First-principles data

| Compound | Space group | System | Method | Remark | Conduction-band effective mass [m0] |
|---|---|---|---|---|---|
| Ba3 In1 La3 O9 | R3, no. 146 | - | PBEsol | - | 0.47 |
| Ge1 S3 Sr2 | C2/c, no. 15 | on the lattice of Sr2SnS3 | GLLB-SC | - | 0.82 |
| 1T-Sc2CCl2 | P-3m1 | - | r2SCAN+SOC | - | 0.58 |
| Pb4 S3 Se2 Zn1 | I4mm, no. 107 | - | r2SCAN | - | 0.24 |
| Bi1 Ga1 Hf2 Pt2 | P$\bar{4}$m2, no. 115 | - | PBEsol | - | 0.14 |
| titanite-type CaGe$_{2}$O$_{5}$ | C2/c, no. 15 | +2.4% biaxial strain in the (100) plane, other dimensions held | r2SCAN | - | 0.33 |
| ordered Mg$_{0.2}$Cd$_{0.4}$Zn$_{0.4}$O | Cm, no. 8 | - | LDA | - | 0.10 |
| Cl6 I1 P1 | P$\bar{4}$2$_{1}$m, no. 113 | - | r2SCAN+D3(BJ) | - | 2.07 |
| InGaS3 | R3m | - | HSE06+D3 | - | 0.29 |
| HfO$_{2}$ (hafnium oxide) | Pa$\bar{3}$, no. 205 | on the lattice of PtO2 | HSE06 | - | 0.56 |
| Pd1 S5 | C2/m, no. 12 | - | WC | doubtful: the gap is so narrow that the bands may be inverted | 0.28 |
| Al1 Ga1 Mg1 Se3 Te1 | P1, no. 1 | - | r2SCAN | doubtful | 0.61 |